K$_{3}$BaBi$_{4}$O$_{12}$ (Im$\bar{3}$m) by r2SCAN+rVV10 -> ΔH$_{f}$ -1.53 eV/atom